compound; space group; system; theory; principal ¹³C hyperfine value (smallest in size) [MHz]; principal ¹³C hyperfine value (middle in size) [MHz]; principal ¹³C hyperfine value (largest in size) [MHz]; core-polarization part of the isotropic ¹³C hyperfine coupling [MHz]
3C-silicon carbide; F-43m; Si-site Ni, 3C polytype, charge +1, spin 1/2, about C3v symmetry, nucleus: C with 4 Si at 1.88 to 1.89 Å, 4.72 Å from the atom with the most spin, mean of 3 alike; HSE06; 6.72; 6.75; 14.7; -2.60
carbon (C); Fd-3m; Li at a substitutional site, charge -1, spin 1, about Cs symmetry, nucleus: C with 3 C at 1.49 Å and 1 Li at 1.81 Å, with the most spin, mean of 2 alike; HSE06; 37.1; 37.8; 122; -32.1